Calculated properties

According to HSE06, interstitial Cu (Cu_i) in a-GaO (atomic ratio Ga:O = 40:60) (mean over sites) (remark: this method failed its lab check; a learned potential made the glass; the carrier often lies away from the defect) has a (3+/2+) thermodynamic transition level above the valence band edge of 0.23 eV and a (3+/2+) thermodynamic transition level below the conduction band edge of 3.52 eV.